Relaxed structures from a DFT study of Sb on Si's site next to Zn on Si's site in Si (Fd-3m)

They can include metastable forms and reference structures, such as a clean host or a free molecule. Learned potentials proposed many of the starting structures, and made any amorphous part.

A periodic cell (SbSi214Zn, charge -1), relaxed in HSE06:
216
Lattice="16.3327 0 0 0 0 16.3327 0 -16.3327 0" pbc="T T T"
Si 6.12 -15.658 0.674
Si 11.561 -15.654 0.679
Si 3.415 -12.918 0.679
Si 8.845 -12.93 0.679
Si 14.293 -12.922 0.678
Si 0.683 -10.204 0.68
Si 6.129 -10.204 0.682
Si 11.569 -10.206 0.679
Si 3.406 -7.484 0.681
Si 8.844 -7.49 0.682
Si 14.298 -7.481 0.674
Si 0.711 -4.779 0.684
Si 6.123 -4.767 0.681
Si 11.557 -4.776 0.679
Si 3.418 -2.072 0.684
Si 8.843 -2.044 0.68
Si 0.756 -15.555 0.778
Si 14.194 -2.117 0.778
Si 4.767 -14.293 2.04
Si 10.206 -14.29 2.042
Si 2.045 -11.565 2.042
Si 7.486 -11.569 2.042
Si 12.929 -11.567 2.042
Si 4.764 -8.846 2.041
Si 10.208 -8.847 2.042
Si 15.652 -8.845 2.042
Si 7.485 -6.125 2.041
Si 12.932 -6.128 2.04
Si 10.204 -3.405 2.042
Si 7.484 -0.68 2.042
Si 15.648 -14.255 2.078
Si 2.036 -6.141 2.057
Si 4.78 -3.397 2.057
Si 15.666 -3.434 2.055
Si 2.074 -0.695 2.056
Si 12.894 -0.676 2.078
Si 3.415 -15.653 3.414
Si 8.845 -15.653 3.402
Si 14.293 -15.654 3.41
Si 0.685 -12.907 3.425
Si 6.126 -12.93 3.402
Si 11.57 -12.93 3.402
Si 3.406 -10.206 3.404
Si 8.847 -10.208 3.403
Si 14.292 -10.206 3.402
Si 0.684 -7.499 3.415
Si 6.124 -7.485 3.403
Si 11.57 -7.486 3.402
Si 3.405 -4.766 3.4
Si 8.845 -4.767 3.404
Si 14.292 -4.776 3.414
Si 0.68 -2.041 3.403
Si 6.138 -2.045 3.415
Si 11.546 -2.045 3.425
Si 2.045 -14.291 4.768
Si 7.486 -14.29 4.763
Si 12.929 -14.29 4.766
Si 4.765 -11.569 4.763
Si 10.208 -11.569 4.763
Si 15.651 -11.558 4.775
Si 2.044 -8.852 4.771
Si 7.485 -8.846 4.763
Si 12.93 -8.847 4.763
Si 4.763 -6.124 4.764
Si 10.208 -6.126 4.763
Si 15.655 -6.134 4.772
Si 2.044 -3.405 4.763
Si 7.491 -3.405 4.771
Si 12.93 -3.405 4.768
Si 4.774 -0.683 4.772
Si 10.197 -0.679 4.775
Si 15.655 -0.683 4.769
Si 0.683 -15.652 6.129
Si 6.129 -15.65 6.128
Si 11.569 -15.653 6.126
Si 3.406 -12.928 6.126
Si 8.847 -12.93 6.124
Si 14.292 -12.93 6.126
Si 0.683 -10.206 6.126
Si 6.125 -10.207 6.125
Si 11.569 -10.208 6.124
Si 3.404 -7.484 6.126
Si 8.846 -7.485 6.125
Si 14.29 -7.49 6.128
Si 0.681 -4.764 6.127
Si 6.123 -4.765 6.126
Si 11.567 -4.767 6.126
Si 3.403 -2.042 6.127
Si 8.845 -2.044 6.126
Si 14.291 -2.044 6.129
Si 4.764 -14.291 7.486
Si 10.208 -14.29 7.485
Si 15.652 -14.291 7.487
Si 2.044 -11.561 7.48
Si 7.485 -11.569 7.486
Si 12.93 -11.569 7.485
Si 15.653 -8.854 7.478
Si 4.764 -8.845 7.487
Si 10.208 -8.846 7.486
Si 2.044 -6.124 7.489
Si 7.484 -6.125 7.487
Si 12.93 -6.125 7.486
Si 4.763 -3.405 7.489
Si 10.201 -3.405 7.48
Si 15.654 -3.403 7.491
Si 2.042 -0.682 7.491
Si 7.493 -0.681 7.479
Si 12.93 -0.68 7.487
Si 3.406 -15.651 8.848
Si 8.844 -15.65 8.843
Si 0.684 -12.917 8.834
Si 6.124 -12.93 8.847
Si 11.57 -12.93 8.846
Si 3.404 -10.206 8.848
Si 8.846 -10.207 8.847
Si 14.29 -10.204 8.843
Si 0.68 -7.501 8.831
Si 6.122 -7.482 8.85
Si 11.569 -7.485 8.847
Si 8.845 -4.765 8.848
Si 14.29 -4.767 8.848
Si 6.14 -2.041 8.831
Si 11.557 -2.045 8.834
Si 14.298 -15.658 8.851
Si 3.395 -4.756 8.856
Si 0.683 -2.043 8.854
Si 2.036 -14.275 10.191
Si 7.485 -14.291 10.207
Si 12.932 -14.293 10.205
Si 4.763 -11.568 10.208
Si 10.209 -11.569 10.206
Si 15.655 -11.56 10.198
Si 2.044 -8.844 10.208
Si 7.484 -8.845 10.207
Si 12.93 -8.846 10.207
Si 4.76 -6.121 10.211
Si 10.207 -6.124 10.208
Si 15.66 -6.147 10.186
Si 2.038 -3.399 10.227
Si 7.483 -3.405 10.208
Si 12.914 -3.397 10.191
Si 4.786 -0.689 10.186
Si 10.199 -0.683 10.198
Si 15.655 -0.683 10.219
Si 6.123 -15.651 11.565
Si 11.557 -15.653 11.556
Si 0.711 -15.648 11.553
Si 3.405 -12.932 11.567
Si 8.845 -12.928 11.566
Si 14.292 -12.918 11.556
Si 0.681 -10.205 11.568
Si 6.123 -10.206 11.567
Si 11.567 -10.206 11.566
Si 3.395 -7.476 11.576
Si 8.845 -7.484 11.567
Si 14.29 -7.484 11.565
Si 0.649 -4.781 11.551
Si 6.115 -4.756 11.576
Si 11.571 -4.766 11.567
Si 14.287 -2.072 11.553
Si 3.42 -2.009 11.552
Si 8.844 -2.042 11.568
Si 4.78 -14.275 12.935
Si 10.204 -14.291 12.927
Si 15.666 -14.277 12.898
Si 2.044 -11.569 12.927
Si 7.491 -11.561 12.927
Si 12.93 -11.565 12.927
Si 10.201 -8.852 12.927
Si 4.763 -8.844 12.927
Si 15.654 -8.842 12.929
Si 2.038 -6.105 12.933
Si 7.483 -6.124 12.927
Si 12.914 -6.141 12.935
Si 4.744 -3.399 12.933
Si 10.208 -3.405 12.928
Si 15.624 -3.438 12.894
Si 2.077 -0.652 12.894
Si 7.481 -0.682 12.929
Si 12.916 -0.695 12.898
Zn 0.853 -2.214 14.118
Si 14.194 -15.555 14.215
Si 8.843 -15.652 14.288
Si 3.418 -15.648 14.26
Si 0.68 -12.929 14.291
Si 6.138 -12.917 14.287
Si 11.547 -12.907 14.287
Si 3.403 -10.205 14.29
Si 8.845 -10.206 14.288
Si 14.291 -10.204 14.288
Si 0.683 -7.478 14.289
Si 6.14 -7.501 14.291
Si 11.557 -7.499 14.287
Si 3.42 -4.781 14.323
Si 8.844 -4.764 14.29
Si 14.287 -4.779 14.26
Si 6.117 -2.043 14.289
Si 11.568 -2.041 14.291
Si 2.073 -14.277 15.638
Si 4.774 -11.56 15.649
Si 15.655 -11.563 15.649
Si 4.786 -6.147 15.644
Si 10.199 -6.134 15.649
Si 15.655 -6.113 15.649
Si 12.916 -3.434 15.638
Si 4.752 -0.683 15.649
Si 10.202 -0.683 15.649
Sb 15.697 -0.725 15.607
Si 7.484 -14.291 15.652
Si 12.894 -14.255 15.656
Si 10.197 -11.558 15.653
Si 7.493 -8.854 15.651
Si 2.042 -8.842 15.65
Si 12.93 -8.845 15.652
Si 2.078 -3.438 15.68
Si 7.481 -3.403 15.65

A periodic cell (SbSi214Zn, net moment 1 μB), relaxed in HSE06:
216
Lattice="16.3327 0 0 0 0 16.3327 0 -16.3327 0" pbc="T T T"
Si 6.126 -15.656 0.679
Si 11.545 -15.662 0.714
Si 3.406 -12.929 0.675
Si 8.841 -12.927 0.682
Si 14.292 -12.906 0.701
Si 0.68 -10.205 0.68
Si 6.123 -10.207 0.682
Si 11.567 -10.202 0.681
Si 3.402 -7.484 0.682
Si 8.844 -7.489 0.683
Si 14.293 -7.481 0.682
Si 6.128 -4.769 0.682
Si 11.566 -4.766 0.682
Si 0.68 -4.749 0.68
Si 3.409 -2.057 0.672
Si 8.846 -2.045 0.684
Si 0.758 -15.609 0.758
Si 14.262 -2.064 0.784
Si 4.76 -14.298 2.037
Si 15.637 -14.301 2.048
Si 2.036 -11.577 2.035
Si 7.48 -11.569 2.043
Si 4.759 -8.849 2.041
Si 10.205 -8.846 2.045
Si 15.652 -8.844 2.042
Si 2.037 -6.118 2.037
Si 7.486 -6.128 2.044
Si 12.929 -6.125 2.047
Si 4.767 -3.407 2.042
Si 10.207 -3.405 2.047
Si 7.485 -0.682 2.043
Si 10.19 -14.288 2.057
Si 12.925 -11.553 2.057
Si 15.629 -3.436 2.078
Si 2.061 -0.704 2.061
Si 12.899 -0.698 2.083
Si 3.416 -15.66 3.416
Si 8.836 -15.655 3.413
Si 14.279 -15.661 3.414
Si 0.676 -12.93 3.406
Si 6.119 -12.932 3.4
Si 11.567 -12.93 3.407
Si 3.399 -10.213 3.399
Si 8.844 -10.209 3.403
Si 14.291 -10.197 3.411
Si 0.682 -7.484 3.402
Si 6.122 -7.489 3.402
Si 11.567 -7.486 3.404
Si 3.402 -4.765 3.402
Si 8.846 -4.767 3.404
Si 14.293 -4.794 3.435
Si 0.673 -2.057 3.408
Si 6.127 -2.047 3.404
Si 11.541 -2.043 3.433
Si 2.038 -14.298 4.759
Si 7.478 -14.29 4.765
Si 12.928 -14.29 4.77
Si 4.76 -11.571 4.76
Si 10.204 -11.568 4.765
Si 15.648 -11.566 4.767
Si 2.041 -8.849 4.759
Si 7.484 -8.848 4.764
Si 12.927 -8.843 4.769
Si 4.762 -6.127 4.762
Si 10.208 -6.125 4.765
Si 15.653 -6.144 4.783
Si 2.042 -3.407 4.767
Si 7.486 -3.407 4.766
Si 12.927 -3.408 4.768
Si 4.772 -0.689 4.772
Si 10.189 -0.682 4.783
Si 15.652 -0.685 4.766
Si 0.679 -15.656 6.125
Si 6.125 -15.653 6.124
Si 11.564 -15.652 6.128
Si 3.4 -12.932 6.119
Si 8.843 -12.929 6.123
Si 14.289 -12.927 6.127
Si 0.682 -10.207 6.123
Si 6.123 -10.21 6.122
Si 11.566 -10.206 6.124
Si 3.403 -7.489 6.122
Si 8.846 -7.486 6.125
Si 14.29 -7.493 6.134
Si 0.682 -4.769 6.128
Si 6.124 -4.767 6.124
Si 11.568 -4.766 6.129
Si 3.404 -2.047 6.127
Si 8.839 -2.046 6.134
Si 14.29 -2.046 6.126
Si 4.765 -14.29 7.478
Si 10.204 -14.289 7.483
Si 15.653 -14.289 7.483
Si 2.043 -11.569 7.48
Si 7.484 -11.568 7.484
Si 12.928 -11.563 7.485
Si 4.764 -8.848 7.484
Si 10.207 -8.845 7.487
Si 15.654 -8.846 7.483
Si 2.045 -6.128 7.485
Si 7.487 -6.125 7.486
Si 12.93 -6.128 7.487
Si 4.766 -3.407 7.486
Si 10.208 -3.405 7.489
Si 15.654 -3.405 7.486
Si 2.044 -0.682 7.484
Si 7.48 -0.683 7.48
Si 12.929 -0.682 7.484
Si 3.414 -15.655 8.836
Si 14.292 -15.653 8.84
Si 8.833 -15.65 8.833
Si 0.683 -12.927 8.841
Si 6.123 -12.929 8.843
Si 11.564 -12.925 8.842
Si 3.403 -10.209 8.843
Si 8.846 -10.207 8.845
Si 14.288 -10.192 8.836
Si 0.683 -7.489 8.844
Si 6.125 -7.486 8.846
Si 11.568 -7.484 8.849
Si 3.405 -4.767 8.845
Si 8.849 -4.766 8.849
Si 14.295 -4.771 8.843
Si 0.684 -2.045 8.846
Si 6.134 -2.046 8.839
Si 11.57 -2.043 8.847
Si 2.057 -14.288 10.19
Si 7.484 -14.289 10.204
Si 12.929 -14.289 10.194
Si 4.765 -11.568 10.204
Si 10.208 -11.565 10.208
Si 15.656 -11.542 10.181
Si 2.045 -8.846 10.205
Si 7.487 -8.845 10.207
Si 12.932 -8.839 10.211
Si 4.766 -6.125 10.208
Si 10.211 -6.123 10.211
Si 15.658 -6.129 10.205
Si 2.047 -3.405 10.207
Si 7.489 -3.405 10.208
Si 12.934 -3.412 10.201
Si 4.783 -0.682 10.189
Si 10.185 -0.683 10.185
Si 15.653 -0.677 10.202
Si 0.714 -15.662 11.545
Si 11.53 -15.64 11.53
Si 14.281 -12.886 11.523
Si 3.433 -2.043 11.54
Si 6.128 -15.652 11.564
Si 3.407 -12.929 11.566
Si 8.842 -12.925 11.564
Si 0.682 -10.202 11.566
Si 6.125 -10.206 11.565
Si 11.567 -10.201 11.567
Si 3.404 -7.486 11.567
Si 8.849 -7.484 11.568
Si 14.293 -7.478 11.573
Si 0.682 -4.766 11.566
Si 6.129 -4.766 11.568
Si 11.574 -4.763 11.574
Si 14.311 -2.063 11.558
Si 8.847 -2.043 11.57
Si 15.729 -14.184 12.814
Si 12.829 -0.752 12.829
Si 4.77 -14.289 12.927
Si 10.195 -14.289 12.928
Si 2.057 -11.553 12.925
Si 7.485 -11.563 12.928
Si 12.93 -11.558 12.929
Si 4.769 -8.843 12.927
Si 10.211 -8.839 12.932
Si 15.655 -8.841 12.93
Si 2.047 -6.125 12.929
Si 7.487 -6.128 12.929
Si 12.941 -6.11 12.941
Si 4.769 -3.408 12.927
Si 10.201 -3.412 12.934
Si 15.684 -3.395 12.944
Si 2.083 -0.698 12.899
Si 7.484 -0.682 12.928
Si 3.414 -15.661 14.279
Si 8.84 -15.653 14.292
Sb 14.327 -15.664 14.326
Si 0.702 -12.906 14.291
Si 6.128 -12.927 14.288
Si 11.524 -12.886 14.28
Si 3.411 -10.197 14.291
Si 8.836 -10.192 14.288
Si 14.291 -10.199 14.29
Si 0.682 -7.48 14.292
Si 6.135 -7.493 14.29
Si 11.573 -7.478 14.293
Si 3.435 -4.794 14.293
Si 8.843 -4.771 14.295
Si 14.304 -4.742 14.304
Si 0.784 -2.063 14.262
Si 11.558 -2.063 14.31
Si 6.126 -2.046 14.289
Si 2.048 -14.301 15.637
Si 4.767 -11.566 15.648
Si 15.649 -11.563 15.649
Si 2.078 -3.436 15.629
Si 7.483 -14.289 15.653
Si 12.814 -14.184 15.728
Si 10.182 -11.542 15.656
Si 2.042 -8.844 15.652
Si 7.483 -8.846 15.654
Si 12.93 -8.841 15.655
Si 4.783 -6.144 15.653
Si 10.205 -6.129 15.657
Si 15.657 -6.118 15.657
Si 7.486 -3.405 15.653
Si 12.944 -3.395 15.684
Si 4.766 -0.685 15.652
Si 10.202 -0.678 15.653
Zn 15.776 -0.893 15.776

A periodic cell (SbSi214Zn, charge -1), relaxed in HSE06:
216
Lattice="16.3327 0 0 0 0 16.3327 0 -16.3327 0" pbc="T T T"
Si 6.12 -15.653 0.681
Si 11.555 -15.665 0.712
Si 0.717 -15.623 0.716
Si 3.419 -12.913 0.675
Si 8.843 -12.929 0.683
Si 14.306 -12.915 0.712
Si 0.683 -10.207 0.683
Si 6.13 -10.2 0.683
Si 11.569 -10.203 0.683
Si 3.402 -7.482 0.683
Si 8.84 -7.49 0.683
Si 14.293 -7.48 0.681
Si 6.122 -4.762 0.683
Si 11.554 -4.779 0.675
Si 0.678 -4.743 0.677
Si 14.263 -2.077 0.716
Si 3.383 -2.037 0.677
Si 8.847 -2.043 0.683
Si 4.763 -14.289 2.045
Si 2.044 -11.57 2.044
Si 7.485 -11.566 2.045
Si 4.762 -8.844 2.043
Si 10.207 -8.844 2.045
Si 15.653 -8.843 2.042
Si 2.035 -6.114 2.034
Si 7.484 -6.122 2.043
Si 12.93 -6.122 2.045
Si 4.755 -3.394 2.034
Si 10.21 -3.404 2.044
Si 7.484 -0.68 2.042
Si 10.196 -14.291 2.054
Si 15.683 -14.286 2.057
Si 12.932 -11.556 2.054
Si 15.621 -3.419 2.059
Si 12.926 -0.71 2.057
Si 2.059 -0.648 2.059
Si 3.425 -15.659 3.424
Si 8.838 -15.654 3.412
Si 14.295 -15.654 3.391
Si 0.675 -12.914 3.419
Si 6.125 -12.929 3.403
Si 11.571 -12.931 3.406
Si 3.403 -10.206 3.402
Si 8.848 -10.208 3.404
Si 14.294 -10.198 3.412
Si 0.683 -7.482 3.402
Si 6.123 -7.483 3.403
Si 11.57 -7.484 3.403
Si 3.399 -4.759 3.399
Si 8.847 -4.762 3.402
Si 14.3 -4.785 3.424
Si 0.678 -2.037 3.383
Si 6.122 -2.043 3.402
Si 11.554 -2.035 3.419
Si 2.046 -14.289 4.762
Si 7.483 -14.289 4.768
Si 12.937 -14.297 4.759
Si 4.764 -11.568 4.763
Si 10.209 -11.569 4.764
Si 15.656 -11.556 4.777
Si 2.043 -8.844 4.762
Si 7.486 -8.845 4.763
Si 12.929 -8.843 4.768
Si 4.761 -6.121 4.76
Si 10.208 -6.123 4.763
Si 15.652 -6.139 4.779
Si 2.035 -3.394 4.754
Si 7.484 -3.403 4.762
Si 12.93 -3.405 4.762
Si 4.779 -0.679 4.779
Si 10.196 -0.683 4.777
Si 15.655 -0.682 4.756
Si 0.682 -15.653 6.12
Si 6.132 -15.652 6.132
Si 11.569 -15.651 6.123
Si 3.404 -12.929 6.124
Si 8.848 -12.929 6.125
Si 14.292 -12.929 6.123
Si 0.684 -10.2 6.13
Si 6.125 -10.207 6.124
Si 11.569 -10.207 6.125
Si 3.404 -7.483 6.123
Si 8.847 -7.485 6.124
Si 14.292 -7.492 6.132
Si 0.683 -4.762 6.122
Si 6.123 -4.763 6.123
Si 11.57 -4.763 6.124
Si 3.402 -2.043 6.122
Si 8.84 -2.043 6.13
Si 14.293 -2.042 6.12
Si 4.768 -14.289 7.482
Si 10.209 -14.291 7.484
Si 15.655 -14.29 7.482
Si 2.045 -11.566 7.484
Si 7.486 -11.568 7.486
Si 12.931 -11.568 7.484
Si 4.764 -8.845 7.485
Si 10.208 -8.846 7.486
Si 15.655 -8.844 7.484
Si 2.043 -6.122 7.484
Si 7.485 -6.124 7.485
Si 12.929 -6.128 7.482
Si 4.762 -3.403 7.484
Si 10.207 -3.405 7.484
Si 15.653 -3.402 7.483
Si 2.043 -0.68 7.483
Si 7.484 -0.682 7.484
Si 12.931 -0.682 7.482
Si 3.413 -15.654 8.838
Si 8.836 -15.65 8.835
Si 14.294 -15.654 8.841
Si 0.684 -12.929 8.843
Si 6.125 -12.929 8.847
Si 11.568 -12.928 8.845
Si 3.405 -10.208 8.847
Si 8.847 -10.207 8.847
Si 14.291 -10.196 8.835
Si 0.684 -7.49 8.839
Si 6.125 -7.485 8.847
Si 11.569 -7.485 8.847
Si 3.403 -4.762 8.846
Si 8.848 -4.764 8.847
Si 14.294 -4.773 8.838
Si 0.683 -2.043 8.847
Si 6.13 -2.043 8.839
Si 11.569 -2.044 8.843
Si 2.055 -14.291 10.196
Si 7.484 -14.291 10.208
Si 12.932 -14.292 10.2
Si 4.765 -11.569 10.208
Si 10.209 -11.569 10.208
Si 15.657 -11.546 10.185
Si 2.045 -8.844 10.206
Si 7.486 -8.846 10.208
Si 12.931 -8.844 10.208
Si 4.764 -6.123 10.207
Si 10.209 -6.125 10.208
Si 15.656 -6.137 10.195
Si 2.044 -3.404 10.21
Si 7.485 -3.405 10.206
Si 12.932 -3.414 10.196
Si 4.777 -0.683 10.195
Si 10.186 -0.684 10.185
Si 15.652 -0.679 10.207
Si 11.533 -15.647 11.533
Si 14.288 -12.893 11.533
Si 0.713 -15.665 11.555
Si 6.123 -15.651 11.569
Si 3.406 -12.931 11.571
Si 8.845 -12.928 11.568
Si 0.684 -10.203 11.569
Si 6.125 -10.207 11.568
Si 11.568 -10.205 11.568
Si 3.404 -7.484 11.569
Si 8.848 -7.485 11.568
Si 14.292 -7.483 11.569
Si 0.675 -4.779 11.553
Si 6.124 -4.763 11.569
Si 11.571 -4.766 11.571
Si 14.306 -2.073 11.555
Si 3.419 -2.035 11.553
Si 8.843 -2.044 11.569
Si 15.728 -14.193 12.833
Si 12.833 -0.755 12.833
Si 4.759 -14.297 12.936
Si 10.2 -14.292 12.932
Si 2.055 -11.556 12.931
Si 7.484 -11.568 12.931
Si 12.932 -11.56 12.932
Si 4.768 -8.843 12.928
Si 10.208 -8.844 12.931
Si 15.655 -8.842 12.93
Si 2.046 -6.122 12.929
Si 7.483 -6.128 12.928
Si 12.937 -6.119 12.936
Si 4.763 -3.405 12.929
Si 10.196 -3.414 12.931
Si 15.683 -3.417 12.926
Si 2.058 -0.71 12.926
Si 7.482 -0.682 12.93
Si 3.391 -15.654 14.294
Si 8.842 -15.654 14.294
Sb 14.337 -15.696 14.336
Si 0.713 -12.915 14.305
Si 6.123 -12.929 14.291
Si 11.533 -12.893 14.287
Si 3.413 -10.198 14.294
Si 8.836 -10.196 14.29
Si 14.294 -10.201 14.294
Si 0.682 -7.48 14.293
Si 6.132 -7.492 14.292
Si 11.569 -7.483 14.291
Si 3.425 -4.785 14.299
Si 8.838 -4.773 14.294
Si 14.295 -4.751 14.294
Si 0.717 -2.077 14.263
Si 11.555 -2.073 14.305
Si 6.12 -2.042 14.293
Si 2.059 -3.419 15.62
Si 2.058 -14.286 15.683
Si 7.482 -14.29 15.655
Si 12.833 -14.193 15.727
Si 4.777 -11.556 15.656
Si 15.652 -11.567 15.652
Si 10.186 -11.546 15.656
Si 2.043 -8.843 15.653
Si 7.484 -8.844 15.655
Si 12.931 -8.842 15.655
Si 4.779 -6.139 15.651
Si 10.196 -6.137 15.656
Si 15.655 -6.116 15.654
Si 7.484 -3.402 15.653
Si 12.926 -3.417 15.683
Si 4.756 -0.682 15.654
Si 10.207 -0.679 15.652
Zn 15.825 -0.852 15.824
